Calculated properties

According to DFT-r2SCAN, Heusler InAg2Sc has a modulus of elasticity in shear of 29 GPa and an E of 78 GPa. At the DFT (LDA) level, Ni6Fe2P [Cmmm] shows a modulus of elasticity in shear of 98 GPa and an E of 258 GPa. According to DFT-r2SCAN, Re2Ca2O7 [Cmc21] has a modulus of elasticity in shear of 67 GPa and an E of 172 GPa. At the DFT-r2SCAN level, Ba3Li2H4OCl2 [I4/mmm] shows a modulus of elasticity in shear of 25 GPa and an E of 62 GPa.